DFT results

crystal; space group; system; method; remark; result
triclinic Bi3O8Sb; P-1; -; GGA-PBEsol; -; static dielectric constant 25.9
rhombohedral Al2As4In3Sb; R3m; in the unit cell of Ga3Al2As4Sb; GGA-PBEsol; without LO-TO splitting; highest zone-center phonon frequency 394 cm-1